SnMe(NMe2)3 adsorbed on α-cristobalite SiO2(101) with 4.9 single silanols per nm², coverage 0.61 per nm², intact / ωB97M-V//r2SCAN+rVV10 (remark: the same calculation in r2SCAN+rVV10 missed its lab check) / adsorption energy (negative if bound) -1.31 eV
trigonal Ni2Al3 (P-3m1, No. 164), 0.2 at.% Al-rich / PBEsol + transition-state theory with r2SCAN vibrations (remark: the same calculation in r2SCAN missed its lab check on diffusion in compounds; leaves out a mechanism that could be faster; a lower path may exist) / activation energy for net-transport (non-tracer) diffusion of Al along the c axis at 300 °C 2.83 eV / lg D of Al parallel to c at 100 °C, mass-transport diffusivity rather than tracer diffusivity, D in cm² s⁻¹ -42.8 / lg D of Al parallel to c at 300 °C, mass-transport diffusivity rather than tracer diffusivity, D in cm² s⁻¹ -29.4 / lg D of Al parallel to c at 400 °C, mass-transport diffusivity rather than tracer diffusivity, D in cm² s⁻¹ -25.7
gaseous Ta(NMe2)3⁺, doublet, cation of: tris(dimethylamido)tantalum / ωB97X-D3(BJ) / zero-point energy E_ZP 6.771 eV
SiI(CH3)2 on the (110) surface of molybdenum / r2SCAN+rVV10//rev-vdW-DF2 (remark: the same calculation in rev-vdW-DF2 missed its lab check; some starts fell apart, so it may be short-lived) / formation energy w.r.t. CH4(g) + SiH4(g) + HI(g) + H2(g) -0.43 eV
gas-phase reaction Hf(OMe)4 + H2S → Hf(OMe)3(SH) + MeOH / ωB97M-V//PBE0-D3(BJ) (remark: not checked against measurements) / enthalpy of reaction at 298 K 34.1 kJ/mol / Gibbs free energy of reaction at 298 K and 1 bar 26 kJ/mol / Gibbs free energy of reaction at 500 K and 1 bar 19 kJ/mol / Gibbs free energy of reaction at 700 K and 1 bar 11 kJ/mol
hydroxylated m-ZrO2(-111) slab carrying 4.5 bridging OH per nm², acetylacetone (enol) adsorbed, surface cell area 1.33 nm² / transition-state theory on rev-vdW-DF2//r2SCAN+rVV10 (remark: not checked against measurements) / Arrhenius E_des for intact molecular desorption at 250 °C 0.91 eV / base-10 logarithm of the rate constant for desorption of the intact molecule in s⁻¹ at 150 °C 7.6 / base-10 logarithm of the rate constant for desorption of the intact molecule in s⁻¹ at 250 °C 9.7 / base-10 logarithm of the rate constant for desorption of the intact molecule in s⁻¹ at 350 °C 11.1 / base-10 logarithm of the rate constant for desorption of the intact molecule in s⁻¹ at 450 °C 12.0
surface reaction Mo(NH)Br(ads) + H(ads) → Mo(NH)(ads) + HBr(ads) on Mo/N-terminated β-Mo2N(001) / rev-vdW-DF2 (remark: this method puts whole depositions too far uphill; the program warned about an electronic state) / ΔE_r (each adsorbed species calculated separately) 2.84 eV
yttrium-doped tetragonal ZrO2 (space group P42/nmc) with Y on 6.25% of its cation sites and compensating vacancies on 1.56% of its O sites, 0% biaxial strain relative to the polar phase's (001) plane, lowest-energy orientation for this phase, one Zr30Y2O63 SQS cell / r2SCAN+rVV10 (remark: not checked against measurements) / average ion-clamped dielectric constant ε_∞ 5.00
a-SiCN:H with 39 at.% H (modeled as Si36N22C28H54), reaction Si-C + HF → Si-F + H-C of one molecule with one Si-C bond, at the saddle point for one representative bond, initial d(Si–C) = 1.89 Å, attacked Si bound to 3 N + 1 C, leaving C to 2 H + 2 Si, initial angles to the bond at C = 107°, 110°, 115° / r2SCAN+rVV10 (remark: the glass is a bond-switching model) / magnitude of the imaginary frequency with all other glass atoms fixed 526 cm^-1 / distance of the departing carbon atom from the attacked silicon atom 2.38 Å / Si–F distance (attacked atom to the molecule's F) 2.16 Å / distance d(F–H) between the molecule's F and the H being transferred 1.31 Å / leaving C–transferred H separation 1.23 Å
α-Ga2O3, point defect C_{O}, 1×10²⁰ cm⁻³ defects in the +4 charge state, C displaced on relaxation into an interstitial–vacancy-like pair, without phonon–carrier scattering / r2SCAN + T-matrix and Boltzmann transport (remark: this method missed its lab check on dopants that give free carriers; the defect's scattering is probably a little low) / average rate of phonon scattering by defects at 1.5 THz from bond-stiffness changes alone 31 ns⁻¹ / average rate of phonon scattering by defects at 2 THz from bond-stiffness changes alone 180 ns⁻¹ / average rate of phonon scattering by defects at 3 THz from bond-stiffness changes alone 380 ns⁻¹ / average rate of phonon scattering by defects at 4 THz from bond-stiffness changes alone 260 ns⁻¹ / average rate of phonon scattering by defects at 6 THz from bond-stiffness changes alone 250 ns⁻¹ / average rate of phonon scattering by defects at 8 THz from bond-stiffness changes alone 270 ns⁻¹
H-covered Si(001)-2×1, strained by +1.5% in its plane, reaction PH3(g) + H* → PH2* + H2(g) (exchange with a surface group; the two bonds swap partners) at a surface Si atom, 2.44 nm² cell / transition-state theory on ωB97M-V//r2SCAN+rVV10 (remark: not checked against measurements) / log₁₀ of the rate of crossing the barrier from the gas, per free site, in s⁻¹, at p = 1 Torr and T = 400 °C -14.3 / log₁₀ of the rate of crossing the barrier from the gas, per free site, in s⁻¹, at p = 1 Torr and T = 600 °C -10.3 / log₁₀ of the rate of crossing the barrier from the gas, per free site, in s⁻¹, at p = 1 Torr and T = 800 °C -7.7 / log₁₀ of the rate of crossing the barrier from the gas, per free site, in s⁻¹, at p = 1 Torr and T = 1000 °C -5.9 / base-10 logarithm of the rate constant (s⁻¹) at 400 °C, with the adsorbed state as the initial state -6.9 / base-10 logarithm of the rate constant (s⁻¹) at 600 °C, with the adsorbed state as the initial state -2.5
a free-standing (011) film of 8 cation layers cut from monoclinic (P21/c) HfO2, with 1 × (O replaced by NH) on each face per 37 Å² cell / HSE06 on r2SCAN+rVV10 geometries (remark: not checked against measurements; sensitive to the arrangement of H; the k-mesh can miss a band edge) / energy from the valence band maximum to the vacuum level (average of both surfaces) 6.79 eV / electron affinity averaged over both surfaces 1.50 eV / calculated bandgap (counting any surface states) 5.3 eV
atomic Cl adsorbate on non-crystalline InGaZnO4 with 6.9 OH per nm², adsorbate density 0.86 nm^-2 / rev-vdW-DF2//r2SCAN+rVV10 (remark: not checked against measurements; one small patch, and a learned potential made the glass; the surface is metastable, as it has a lower form) / adsorption energy (negative if bound) -1.46 eV / adsorption energy E_ads, with ½ E(Cl2) as the adsorbate reference -0.05 eV
clean AlN(10-10), C atom (in C3H9Si; bonded to 3 H and Si; one of 2 alike) of reacted SiMe3Cl (split into C3H9Si (on Al and N) and Cl (on Al)), 1.08 nm⁻² coverage / r2SCAN+rVV10 (remark: other products may be lower) / bonded C–H distance 1.09 Å / bonded C–Si distance 1.87 Å / Δz above the uppermost heavy atom of the adsorbate-free surface 2.8 Å
aqueous cleavage of the Si-H bond of Si(SiH3)(CH3)(OH)-H (a cluster model of silicon with carbon) by water, neat H₂O, associative path, 3 added explicit H₂O / ωB97M-V/C-PCM//B3LYP-D4 (remark: this method missed its lab check) / Gibbs free energy barrier at 25 °C (largest rise from the reactants or any preceding minimum) 132.6 kJ/mol / log10 of the per-bond transition state theory rate in s⁻¹ at 25 °C in pure H2O -10.4
reaction Al(N(CH3)2)3* → Al(N(CH3)2)2* + N(CH3)2* on Al-terminated Al3Ta(110) / rev-vdW-DF2 (remark: this method puts whole depositions too far uphill) / ΔE_r (each adsorbed species calculated separately) -0.07 eV
rutile TiO2 with 1 Si for Ti in 8 formula units, (110) film clamped to the lattice of RuO2, space group P1, the ideal rutile cell's axes a ≤ b / r2SCAN+rVV10 (remark: not checked against measurements; for one orientation of the dopants; undoped rutile TiO2 comes out much too soft; includes local shifts around the defects) / mean polar displacement Δ_Ti along a 0.010 Å / site-averaged Ti polar displacement δ_b 0.007 Å / average polar displacement of Ti along c 0.067 Å
CCCCC(ads) → CCCC(ads) + C(ads) on Al-terminated Al3Ti(110) / rev-vdW-DF2 (remark: this method missed its lab check) / reaction barrier measured from the adsorbed reactant 1.09 eV
(2×1) phase of H on Ge(100) with all dimers doubly occupied (one H per dimer atom), ordered monolayer of the alkyne C12H5F17 (Ge-H* + R-C≡CH → Ge-CH=CHR*, R = 1H,1H,2H,2H-perfluorodecyl), packing density 3.13 molecules/nm², 2 per supercell / BEEF-vdW on rev-vdW-DF2 geometries (remark: this kind of calculation missed its lab check; such changes were mostly too negative) / vacuum level shift ΔE_vac on coating, excluding band bending 0.86 eV
gas-phase reaction [Sr(NEtMe)2]2 → 2 Sr(NEtMe)2 / r2SCAN-D4//PBE0-D3(BJ) (remark: not checked against measurements) / enthalpy change of dissociation at 298 K 236.9 kJ/mol
amorphous In-Zn-O with In:Zn = 1:2, In atom (bonded to 5 O and 1 H; to 5 O without the defect; 2.20 Å from the defect) at interstitial H (charge -1; as H on metal; nearest metals Zn at 1.5 Å, In at 2.2 Å, Zn at 2.5 Å, In at 2.6 Å and Zn at 2.8 Å) / r2SCAN meta-GGA (remark: such values missed their lab check, which had only other elements; a learned potential made the glass; usually not the lowest form at this charge; includes a lasting rearrangement of the glass) / ¹¹⁵In quadrupolar coupling constant C_Q 139 MHz / electric-field-gradient (EFG) asymmetry η 0.59
amorphous In-Ga oxide (In:Ga = 3:1), O atom (bonded to 3 In; 3.23 Å from the defect) at an O vacancy (charge 0; the missing O was bonded to 1 In and 2 Ga; nearest metals Ga at 1.5 Å, In at 1.9 Å, Ga at 2.4 Å, Ga at 2.7 Å and Ga at 3.5 Å) / r2SCAN meta-GGA (remark: such values missed their lab check; a learned potential made the glass) / oxygen-17 quadrupolar coupling C_Q 5.80 MHz / electric-field-gradient (EFG) asymmetry η 0.32
cubic diamond (C), point defect As_{i}, best-case growth conditions for incorporation, μ_As = 0 eV with the elemental standard state as zero / r2SCAN with HSE06 band edges (remark: a lower state may be missing; not converged with the cell's size; not checked against measurements) / charge-state +1 formation energy (E_F at the VB maximum) 18.41 eV / formation energy with the Fermi level at midgap 21.06 eV
gas-phase reaction RhCl(PF3)2 → Rh(PF3)2 + Cl / r2SCAN-D4//PBE0-D3(BJ) (remark: not checked against measurements) / enthalpy of reaction at 298 K 374.8 kJ/mol